First-principles data

La2Rh (R-3m), (11-20) surface plane, film 8.5 angstroms in thickness by PBEsol -> E_vac − EF 3.01 eV
CuGa2Te4 (I-42m), neutral Ga-on-Te antisite, 35-atom cell by r2SCAN -> electronic DOS in a window of about ±0.4 eV centered on the Fermi energy 0.368 states/eV per atom